Computed values

[r²SCAN+rVV10] BiSbS3 (Pnma), (201) surface, ending in S over Bi: vertical relaxation of surface sulfur (negative towards the centre of the slab) = -0.03 angstrom
[r²SCAN] rutile SnO2 (P4_2/mnm, No. 136), diffusion of the N(O)-V(O) complex, q = +1: migration barrier along [0 0 1] = 1.96 eV, maximum saddle-point energy of jumps in which the solute moves = 1.96 eV, upper bound for the barrier height of long-range 3-D migration = 2.19 eV
[r²SCAN] tetragonal Pt2Si, dilute Cu dopant (remark: it replaces Si): solution enthalpy at the solid solubility limit = 0.08 eV, volume difference relative to the pure host = 0.2 Å³ per solute atom
[r²SCAN] SiO2(010) surface (C2/m, No. 12), top layer O, then 2 Si: vertical relaxation of surface oxygen (negative towards the centre of the slab) = -0.26 angstrom
[r²SCAN] CuGa0.375In0.625Se2 (I-42d, No. 122), substitutionally disordered alloy: enthalpy of mixing = 4.7 meV/atom, alloy interaction parameter = 0.081 eV per shared site, calculated density = 5.64 g/cm^3, volume in excess of the Vegard's law prediction = 0.0 %
[DD-RSH-CAM] Bi2MgO4 (C2/m, No. 12), Li(Mg) center: transition level (1-/1+) above Ev = 1.07 eV, transition level (1-/1+) below Ec = 2.99 eV
[r²SCAN with HSE06 band edges] hexagonal GaP, Zn(Ga) center, defect formation energy minimized over growth conditions: formation energy at the VBM for charge state 0 = 0.80 eV, formation energy at the VBM for charge state -1 = 0.86 eV
[r²SCAN with HSE06 band edges] Ag4HgGe2S7 (Cc, No. 9), V(S) center, 4a site, fractional coordinates 0.39, 0.19, 0.61, growth limit where the defect forms most readily (remark: further charges may be stable): formation energy at the VBM for charge state +2 = -0.15 eV, formation energy at the VBM for charge state 0 = 0.91 eV
[r²SCAN] CaGe2O5 (Pbam), (201) surface, ending in O over O and CaGe2O2: position of filled surface states above the valence band edge = 0.55 eV, mean in-plane tensile surface stress = 0.2 N/m
[r²SCAN] SrPdIn4(100) surface (Cmcm, No. 63), top layer SrPdIn4, then SrPdIn4: WF = 3.85 eV
[r²SCAN with HSE06 band edges] La4SiO8 (Pnma), N on O's site, site 4c at 0.34 0.25 0.76: no. of unpaired electrons for defect charge +1 = 2, no. of unpaired electrons for defect charge 0 = 1, no. of unpaired electrons for defect charge -1 = 0.00
[r²SCAN] La4PtAu3(001) surface (Pmm2, No. 25), top layer La, then Au and, on the other side, top layer La, then Pt: average surface energy of the two slab faces = 0.83 J m⁻², mean tensile surface stress τ (in-plane average) = 1.3 N/m